First-principles data

2H-gold, +1.6% biaxial strain in (11$\bar{2}$0), no Poisson relaxation
functional: PBE+D3
average v$_F$: 12.27 10⁵ m/s
mean in-plane stress σ$_∥$ (positive = tensile): 4.253 GPa